First-principles data

compound  symmetry  system  theory  remark  result
amorphous SiO2 with 4.1×10¹⁴ OH/cm²  -  reaction O-H* + HfCl4 → O-HfCl3* + HCl at a full inhibitor layer of butanoic acid (bound by nPrCOOH + OH* → C4H7O2* + H2O; 3.4 per nm²), 10 Pa gas pressure, 1.45 nm² cell  transition-state theory on optB88-vdW//r²SCAN+rVV10  not checked against measurements; from a constrained structure, not a true saddle; one patch of a glass that a learned potential made; the slab has a lower form; with estimated vibrations  log10 of the surface reaction rate constant relative to the adsorbed state, k in s⁻¹, T = 250 °C -6.3
additional Ca atom in organosilicate glass (SiCOH) with a 25% fraction of CH2 bridging groups  -  charge q = +2, EF − E_VBM = Eg/2, mean of the per-cell minimum-energy sites  DD-PBE0 on r²SCAN geometries  not checked against measurements; the glass is a bond-switching model  solution energy relative to an isolated Ca atom -3.14 eV
low-density a-InGaZnO4 (ρ = 5.53 g/cm³)  -  24 In atoms, pristine, quenched model 1  LAK on r²SCAN geometries  such values missed their lab check, which had only other elements; a learned potential made the glass  average magnitude of the ¹¹⁵In quadrupole coupling constant C_Q over all In atoms 203 MHz; magnitude of the ¹¹⁵In quadrupole coupling constant C_Q averaged over the 11 atoms with 5 O nearest neighbors 223 MHz; magnitude of the ¹¹⁵In quadrupole coupling constant C_Q averaged over the 13 atoms with 6 O nearest neighbors 185 MHz
conversion of surface-bound WCl6 and SiH3 into surface-bound WCl5 and SiH3Cl on W(110)  -  -  r²SCAN+rVV10//rev-vdW-DF2  this method puts whole depositions too far uphill  energy of reaction with all species adsorbed separately -3.26 eV
the aqueous cleavage of the Si-H bond of Si(GeH3)2(SiH3)-H (a cluster model of SiGe) by OH⁻  -  3 further explicit waters, etchant at 1 mol/L, associative path  ωB97M-V/SMD//B3LYP-D4  this method missed its lab check  largest free energy barrier at 25 °C measured from the reactants or any preceding minimum 79.0 kJ/mol; log10(k_Eyring/s⁻¹) per bond at 25 °C with 1 mol/L etchant -1.1; log_10 of the second-order transition-state theory rate constant per bond in M⁻¹ s⁻¹ (25 °C, dilute limit) -1.1
gas-phase reaction W(NtBu)2(OiPr)2 → W(NtBu)2(OH)(OiPr) + propene  -  -  ωB97M(2)//PBE0-D3(BJ)  not checked against measurements  ΔrH(298 K) 76.9 kJ/mol
aniline adsorbed on a free monolayer of WS2  -  coverage 0.72 per nm², intact  rev-vdW-DF2//r²SCAN+rVV10  not checked against measurements  E_ads (negative for stable adsorption) -0.59 eV
bare W(110) versus amorphous SiO2 with 4.1 OH per nm²  -  initial uptake of isopropoxodimethylaluminium after the inhibitor bis(dimethylamino)dimethylsilane (100 Pa; a full layer wherever it stays), precursor at 10 Pa  transition-state theory on r²SCAN+rVV10 (no better than guessing on published processes)  this method missed its lab check on sticking probabilities; first steps on ideal surfaces, not a film's selectivity; one patch of a glass that a learned potential made; the limits are for a further step that takes 1 s or no time; the reference surface relaxed to a lower form; the slab has a lower form; this approach missed its lab check on selectivity; uptake on SiO2 is rough; uptake on W(110) is rough  lower limit of log10 r_uptake(W(110)) − log10 r_uptake(SiO2) at 350 °C -7.7; upper bound of log_10(r_W(110)/r_SiO2), r = uptake rate, at 350 °C -5.3
Ni2Ge (dinickel germanide)  No. 194  relaxed using the r2SCAN functional  r²SCAN + Boltzmann transport with a constant mean free path  not checked against measurements; the lattice has imaginary phonons at 295 K in one or more functionals  orbital magnetoresistance with the field perpendicular to the current (three-axis average, field × mean free path = 100 T nm) 0.74 %; orbital magnetoresistance with the field perpendicular to the current (three-axis average, field × mean free path = 1000 T nm) 20 %; longitudinal orbital magnetoresistance Δρ/ρ at Bℓ = 100 T nm, averaged over three axes 0.41 %; longitudinal orbital magnetoresistance Δρ/ρ at Bℓ = 1000 T nm, averaged over three axes 11 %
(110) MgF2 surface  -  ligand transfer F* + Hhfac → hfac* + HF, which hands hfac to a top Mg atom (originally bonded to 5 F), 1.58 nm^2 surface supercell  r²SCAN+rVV10  this method missed its lab check on barriers; a lower path may exist; the products lie above the transition state; the saddle covers only part of the step  activation barrier from the start of the path 0.47 eV; energy of the transition state relative to the isolated reactants -0.99 eV
AlN(0001), with three F for every four top Al atoms  -  etch step *AlF + HF(g) → *AlF-F + H (on 1 N) (HF splitting its H-F bond), site with one N initially coordinated to four Al (1.91, 1.91, 1.91, 1.91 Å), 1.00 nm² surface cell  RPBE//r²SCAN+rVV10  not checked against measurements; the polar slab has an unscreened field  adsorption energy E_ads before reaction (negative = exothermic) -0.84 eV; energy change on forming the product from the separated reactants -0.28 eV
NiAl  Pm-3m  in shear on (110) along [1-11], other stresses relaxed  r2SCAN meta-GGA  -  d(Ni–Ni) (most elongated Ni–Ni bond, shear strain γ = 31.5%) 3.485 angstrom; d(Ni–Ni) (most elongated Ni–Ni bond, shear strain γ = 33.9%) 3.525 angstrom; d(Ni–Ni) (most elongated Ni–Ni bond, shear strain γ = 35%) 3.543 angstrom; d(Ni–Ni) (most elongated Ni–Ni bond, shear strain γ = 36.8%) 3.571 angstrom; d(Ni–Ni) (most elongated Ni–Ni bond, shear strain γ = 38.5%) 3.597 angstrom